| Compound | Space group | Case | Method | Remark | Result |
|---|---|---|---|---|---|
| triclinic Cu4ZnCdSi2S4Se4 | P1 | under uniaxial strain of -1% in the [010] direction | MACE-MPA-0 (machine-learned potential) | - | strain energy 0.424 meV atom⁻¹; applied uniaxial stress (σ > 0 for tension) -0.646 GPa |
| A15 Cr3Ge | - | under uniaxial strain of -1% in the [111] direction | MACE-MPA-0 (machine-learned potential) | - | strain energy 1.153 meV atom⁻¹; applied uniaxial stress (σ > 0 for tension) -3.046 GPa |
| tetragonal Ti2Ag | I4/mmm | under uniaxial strain of -2.25% in the [001] direction | EAM (force field) | - | strain energy 1.378 meV atom⁻¹; applied uniaxial stress (σ > 0 for tension) -0.951 GPa |
| orthorhombic CsPrCdSe3 | Cmcm | biaxially strained by -3% in the (001) plane, cell otherwise fixed | DFT (PBEsol) | doubtful | strain energy 10.67 meV atom⁻¹ |